Calculations on Cs2AgRhCl6 (P-3m1) with optB88-vdW yield a C33 of 28.66 GPa, a C44 of 2.25 GPa, a VRH Poisson's ratio of 0.320, an isotropic aggregate VP of 2.425 km/s, a polycrystalline transverse sound velocity of 1.248 km/s and a θD from the mean sound velocity of 136.5 K.
With PBEsol, we obtain for Y3Li2Ag intermetallic (P4/mmm) a C33 of 55.62 GPa, a C44 of 31.29 GPa, a ħω_p (directional average) of 3.641 eV, an unscreened plasma energy in the basal plane of 3.938 eV, an intraband plasma frequency ωp (E ∥ c) of 2.958 eV and a directionally averaged resistivity–mean free path product of 14.50 10⁻¹⁶ Ω m².
Calculations on Zr4W (I4/m) with PBEsol yield a C33 of 196.9 GPa, a C44 of 38.96 GPa, a VRH Poisson's ratio of 0.327, an isotropic aggregate VP of 4.287 km/s, a polycrystalline transverse sound velocity of 2.174 km/s and a θD from the mean sound velocity of 264.3 K.
With PBEsol, we obtain for AgPbSeI (R3m) a C33 of 57.30 GPa, a C44 of 12.60 GPa, a VRH Poisson's ratio of 0.386, an isotropic aggregate VP of 2.839 km/s, a polycrystalline transverse sound velocity of 1.222 km/s and a θD from the mean sound velocity of 135.6 K.
Calculations on the silver bismuth tungsten oxide AgBiW2O8 (I-4) with PBEsol yield a C33 of 117.0 GPa, a C44 of 16.77 GPa, a VRH Poisson's ratio of 0.384, an isotropic aggregate VP of 3.727 km/s, a polycrystalline transverse sound velocity of 1.620 km/s and a θD from the mean sound velocity of 230.2 K.
With HSE06, we obtain for Zr4PdZn intermetallic (P4/mmm) a C33 of 127.2 GPa, a C44 of 72.48 GPa, a VRH Poisson's ratio of 0.305, an isotropic aggregate VP of 4.963 km/s, a polycrystalline transverse sound velocity of 2.630 km/s and a θD from the mean sound velocity of 321.2 K.
Calculations on Mg2Cd4Se5Te (P3m1) with PBEsol yield a C33 of 73.31 GPa, a C44 of 12.15 GPa, a VRH Poisson's ratio of 0.364, an isotropic aggregate VP of 3.663 km/s, a polycrystalline transverse sound velocity of 1.692 km/s and a θD from the mean sound velocity of 185.8 K.
With PBEsol, we obtain for CaAgYZn intermetallic (P4mm) a C33 of 84.17 GPa, a C44 of 32.27 GPa, a ħω_p (directional average) of 3.629 eV, an unscreened plasma energy in the basal plane of 3.899 eV, an intraband plasma frequency ωp (E ∥ c) of 3.018 eV and a directionally averaged resistivity–mean free path product of 16.87 10⁻¹⁶ Ω m².
Calculations on Y3PdIn2Al3 intermetallic (P-62m) with PBEsol yield a C33 of 147.0 GPa, a C44 of 78.67 GPa, a VRH Poisson's ratio of 0.228, an isotropic aggregate VP of 5.228 km/s, a polycrystalline transverse sound velocity of 3.105 km/s and a θD from the mean sound velocity of 369.0 K.
With PBEsol, we obtain for the yttrium scandium oxide YScO3 (R3c) a C33 of 187.3 GPa, a C44 of 75.82 GPa, a VRH Poisson's ratio of 0.294, an isotropic aggregate VP of 7.322 km/s, a polycrystalline transverse sound velocity of 3.952 km/s and a θD from the mean sound velocity of 563.4 K.
Calculations on RbSbTe2 (R-3m) with PBEsol yield a C33 of 47.68 GPa, a C44 of 18.89 GPa, a VRH Poisson's ratio of 0.266, an isotropic aggregate VP of 3.061 km/s, a polycrystalline transverse sound velocity of 1.729 km/s and a θD from the mean sound velocity of 172.8 K.
Calculations on the scandium oxide Sc3O (R-3c) with PBEsol yield a C33 of 179.9 GPa, a C44 of 57.95 GPa, a VRH Poisson's ratio of 0.267, an isotropic aggregate VP of 6.662 km/s, a polycrystalline transverse sound velocity of 3.758 km/s and a θD from the mean sound velocity of 482.4 K.
With rVV10, we obtain for the tin platinum selenide SnPt2Se6 (R-3) (remark: doubtful: it relaxed to a cell whose proportions differ from the given one's by over 8%) a C33 of 29.34 GPa, a C44 of 18.58 GPa and a VRH Poisson's ratio of 0.260.
With PBEsol, we obtain for the scandium silver selenide ScAgSe2 (P-3m1) a C33 of 121.3 GPa, a C44 of 19.25 GPa, a VRH Poisson's ratio of 0.349, an isotropic aggregate VP of 4.203 km/s, a polycrystalline transverse sound velocity of 2.024 km/s and a θD from the mean sound velocity of 246.3 K.
With PBEsol, we obtain for Ti2V2C3 (I4/mmm) a C33 of 507.2 GPa, a C44 of 123.2 GPa, a VRH Poisson's ratio of 0.257, an isotropic aggregate VP of 9.124 km/s, a polycrystalline transverse sound velocity of 5.220 km/s and a θD from the mean sound velocity of 790.0 K.
With optB88-vdW, we obtain for Li2Ca2SbBi (P-6m2) a C33 of 48.96 GPa, a C44 of 31.83 GPa, a VRH Poisson's ratio of 0.177, an isotropic aggregate VP of 4.047 km/s, a polycrystalline transverse sound velocity of 2.535 km/s and a θD from the mean sound velocity of 283.2 K.